First-principles data

Calculations on AgI3 in P-6m2 with r2SCAN yield a theoretical density of 5.16 g/cm^3 and an atomization energy per atom of 1.74 eV atom⁻¹. With PBE, we obtain for LiZn2Ga in No. 225 a theoretical density of 5.64 g/cm^3, an E_compound − E_competing phases of 34 meV/atom, an atomization energy per atom of 1.76 eV atom⁻¹ and a density of states at the Fermi level of 0.24 per eV per atom. Calculations on Ca2Ag2BiAs in No. 11 with r2SCAN yield a theoretical density of 6.68 g/cm^3, an E_compound − E_competing phases of 37 meV/atom and a density of states at the Fermi level of 0.01 per eV per atom. Calculations on ScOsP in No. 189 with r2SCAN yield a theoretical density of 9.86 g/cm^3, an E_compound − E_competing phases of 38 meV/atom, an atomization energy per atom of 6.27 eV atom⁻¹ and a density of states at the Fermi level of 0.31 per eV per atom. With r2SCAN, we obtain for Ca2Ta2O7 in No. 4 a theoretical density of 6.55 g/cm^3, an E_compound − E_competing phases of -9 meV/atom and an atomization energy per atom of 6.96 eV atom⁻¹. With vdW-DF-cx, we obtain for MoRuGe in No. 216 a theoretical density of 9.03 g/cm^3 and an E_compound − E_competing phases of 154 meV/atom. With r2SCAN, we obtain for PaSc3Cd4 in No. 229 a theoretical density of 7.21 g/cm^3, an E_compound − E_competing phases of 193 meV/atom, an atomization energy per atom of 2.92 eV atom⁻¹ and a density of states at the Fermi level of 0.86 per eV per atom. With r2SCAN+rVV10, we obtain for Tl2Ge2Se5 in C2/c a theoretical density of 6.06 g/cm^3, an E_compound − E_competing phases of -15 meV/atom and an atomization energy per atom of 3.33 eV atom⁻¹. Measurements on Tl2Ge2Se5 (C2/c) find a density of 6 g/cm³ (Tl4Ge4S10 type, X-ray density, X-ray diffraction). With r2SCAN+rVV10, we obtain for MgGePCl3 in No. 6 a theoretical density of 2.64 g/cm^3, an E_compound − E_competing phases of 40 meV/atom and an atomization energy per atom of 3.56 eV atom⁻¹. Calculations on Er7Ni2Te2 in No. 44 with r2SCAN yield a theoretical density of 9.18 g/cm^3 and a density of states at the Fermi level of 0.68 per eV per atom. Calculations on ThBe2Si2 in No. 139 with r2SCAN+rVV10 yield a theoretical density of 6.53 g/cm^3, an E_compound − E_competing phases of 75 meV/atom, an atomization energy per atom of 5.10 eV atom⁻¹ and a density of states at the Fermi level of 0.36 per eV per atom. Calculations on antiperovskite Ca3SnO in Pm-3m with r2SCAN yield a theoretical density of 3.79 g/cm^3, an E_compound − E_competing phases of -60 meV/atom and an atomization energy per atom of 4.28 eV atom⁻¹.